Computed values

Compound & Space group & expt. & Theory & Remark & Result \\
\hline
Cd2 F6 Hg1 & I4/mmm, tetragonal & - & DFT-HSE06 & - & formation energy from the elements -2.04 eV atom⁻¹ \\
LiSi & P4/mmm & - & DFT-r2SCAN & - & net magnetic moment μ 0.00 μB/atom \\
BeB2C2 & P-3m1 & - & DFT-r2SCAN & - & calculated density 2.30 g/cm³; cohesive energy per atom 6.24 eV atom⁻¹ \\
BaLaCo2O6 & P42/mmc & - & DFT-r2SCAN & - & calculated density 6.99 g/cm³; formation energy ΔEcp relative to the most competing phases 61 meV/atom; cohesive energy per atom 5.48 eV atom⁻¹ \\
Ag9 Mn1 O2 & P-3m1, trigonal & - & DFT-r2SCAN & - & V/N 15.6 Å3/atom \\
N1 O2 Si1 & R3, rhombohedral & - & DFT-r2SCAN & - & V/N 14.7 Å3/atom \\
F5 Po1 Rb1 & I4mm, tetragonal & - & G0W0 from r2SCAN (with r2SCAN's spin-orbit coupling added) & - & calculated lowest direct energy gap at the G0W0 level including spin–orbit interaction 8.92 eV; calculated G₀W₀+SOC gap difference Eg(direct) − Eg(fundamental) 0.04 eV \\
Mn2 Ni1 O6 V1 & P1, triclinic & - & r2SCAN+U+rVV10 & the magnetic order is undecided & net magnetic moment μ 0.50 μB/atom \\
WSeS & P-3m1 & - & r2SCAN+rVV10 & - & net magnetic moment μ 0.00 μB/atom \\
B2 La5 N6 & C2/m, monoclinic & B2 La5 N6 (monoclinic): density 6.55 g/cm³ (X-ray density) & DFT-PBE & - & calculated density 6.53 g/cm³; formation energy ΔEcp relative to the most competing phases -7 meV/atom; cohesive energy per atom 6.34 eV atom⁻¹; DOS at EF 0.11 per eV per atom \\
K1 O3 Ta1 & C2/m, monoclinic & K1 O3 Ta1 (cubic perovskite, Pm-3m): density 7.022 g/cm³ (calculated from crystal structure) & DFT-r2SCAN & - & calculated density 5.64 g/cm³; formation energy ΔEcp relative to the most competing phases 55 meV/atom; cohesive energy per atom 6.34 eV atom⁻¹ \\
Br1 Ir1 Te1 & P42/mmc, tetragonal & - & r2SCAN+rVV10 & - & formation energy from the elements -0.27 eV atom⁻¹ \\
Lu1 Pb1 Pt2 Zr1 & P42/mnm, tetragonal & - & DFT-r2SCAN & - & formation energy from the elements -1.03 eV atom⁻¹ \\
Nb9Rh & P4/mmm & - & DFT-PBE & - & net magnetic moment μ 0.00 μB/atom \\
AlOCl & Pmmn & - & HSE06+D3 & - & static dielectric constant 6.3 \\
ScCoIrGa4 & P4/mmm & - & DFT-r2SCAN & - & calculated density 9.07 g/cm³; cohesive energy per atom 4.43 eV atom⁻¹; DOS at EF 0.424 per eV per atom \\
Br1 Co1 O4 Re1 & P63mc, hexagonal & - & DFT-r2SCAN & the magnetic order is undecided & net magnetic moment μ 0.43 μB/atom \\
Ag2 C2 K1 Na1 O6 & Cm, monoclinic & - & DFT-r2SCAN & - & calculated density 4.05 g/cm³; cohesive energy per atom 4.69 eV atom⁻¹ \\
As3 Ba1 Ni3 & Pm-3, cubic & - & DFT-r2SCAN & - & calculated density 6.62 g/cm³; formation energy ΔEcp relative to the most competing phases 39 meV/atom; cohesive energy per atom 4.10 eV atom⁻¹; DOS at EF 0.84 per eV per atom \\
As6 Ru7 Sc4 & Im-3m, cubic & - & DFT-r2SCAN & the magnetic order is undecided & net magnetic moment μ 0.03 μB/atom \\
LiV2F6 & P-31c & - & r2SCAN+rVV10 & - & formation energy from the elements -3.24 eV atom⁻¹ \\
Cs1 Cu1 Mo1 Se4 & I-4, tetragonal & - & r2SCAN+rVV10 & - & formation energy from the elements -0.74 eV atom⁻¹ \\
Ba3V2S8 & R-3m & - & DFT-r2SCAN & - & net magnetic moment μ 0.00 μB/atom \\
Cd1 N2 Si1 & Pna21, orthorhombic & - & DFT-HSE06 & - & calculated direct band gap 3.35 eV \\